Computed values

Crystal, Symmetry, Case, Theory, Remark, Result
Hf2Ti3CN4, "I4mm, no. 107", -, OFR2, -, density of states within about 0.4 eV of the Fermi level 0.373 states/eV per atom
La8Ir3Te4Se, "R-3m, no. 166", -, HSE06, -, density of states within about 0.4 eV of the Fermi level 0.574 states/eV per atom
Heusler MnRu2Ga, -, "lead substitutional on gallium, substituted fraction x = 1/8", PBEsol, not the ground state, density of states within about 0.4 eV of the Fermi level 0.490 states/eV per atom; spin polarisation near the Fermi level 64.50 %; net spin moment of the cell 17.97 μB; largest spin moment on one atom 2.629 μB
VCuAl, "P4/nmm, no. 129", "tungsten substitutional on vanadium, substituted fraction x = 1/8", HSE06, -, density of states within about 0.4 eV of the Fermi level 0.332 states/eV per atom
Ca2ZnGa7, "P-4m2, no. 115", "neutral gallium antisite on the calcium site, 30-atom simulation cell", HISS, -, density of states within about 0.4 eV of the Fermi level 0.199 states/eV per atom
AuCu4In, "F-43m, no. 216", "neutral copper monovacancy, 24-atom simulation cell", LAK, -, density of states within about 0.4 eV of the Fermi level 0.319 states/eV per atom
PtAu2Zn, "P4mm, no. 99", "nickel substitutional on zinc, substituted fraction x = 1/8", PBEsol, -, density of states within about 0.4 eV of the Fermi level 0.366 states/eV per atom
Zr6C3O2, "C2/m, no. 12", -, HSE06, -, density of states within about 0.4 eV of the Fermi level 0.247 states/eV per atom
Hf4VC5, "I4/mmm, no. 139", -, r2SCAN, -, density of states within about 0.4 eV of the Fermi level 0.285 states/eV per atom
CaInN, "P4/nmm, no. 129", -, PBEsol, -, density of states within about 0.4 eV of the Fermi level 0.151 states/eV per atom
Pt6AlGa, "I-42m, no. 121", -, BLYP, -, density of states within about 0.4 eV of the Fermi level 0.536 states/eV per atom
Hf5Si3, "P63/mcm, no. 193", "iron substitutional on silicon, substituted fraction x = 1/12", r2SCAN+rVV10, -, density of states within about 0.4 eV of the Fermi level 0.513 states/eV per atom; spin polarisation near the Fermi level -0.98 %; net spin moment of the cell 2.55 μB; largest spin moment on one atom 2.515 μB